Computed values

With r2SCAN + spin-orbit coupling, we obtain for Na2W4O13 (sodium tetratungstate) [C2/m] a σ/τ at zero doping and T = 900 K of 0.00051 ×10¹⁸ per Ω m s.
With DFT (r2SCAN), we obtain for BaMn2As2 (barium manganese arsenide) [I4/mmm] (evaluated at temperature T = 600 K) a median phonon mean free path for heat conduction of 8.3 nm, a median group velocity of heat-carrying phonons of 1.8 km s⁻¹ and a median relaxation time of heat-carrying phonons of 4.3 ps.
With r2SCAN+rVV10, we obtain for BaSbBr [P21/m] (at 300 K) a median phonon mean free path for heat conduction of 14 nm, a median group velocity of heat-carrying phonons of 1.6 km s⁻¹ and a median relaxation time of heat-carrying phonons of 8.7 ps.
With DFT (r2SCAN), we obtain for Ni3Rb2S4 [Fmmm] (evaluated at temperature T = 600 K) a force from third-order IFCs as % of that from second-order IFCs at classical thermal displacements of 29, a four-phonon percentage of the total scattering rate of heat-carrying phonons of 23 and a percentage contribution of tunneling to thermal conductivity of 9.